At the r2SCAN level, RhCu$_9$Al$_8$ in P2/c shows a bulk modulus of 145 GPa.

According to r2SCAN, Zr$_2$FeSi$_2$ in C2/m has a bulk modulus of 146 GPa.

According to r²SCAN+rVV10, ScHfP$_2$ in P4/nmm has a bulk modulus of 129 GPa.

According to r²SCAN+rVV10, Ti$_5$Os$_8$Sn$_3$ in Pm$\bar{3}$m has a bulk modulus of 263 GPa.